CsGdHgTe3 (space group Cmcm) by r2SCAN+rVV10 => magnitude of m_s(Gd) with SOC 7.00 μ_B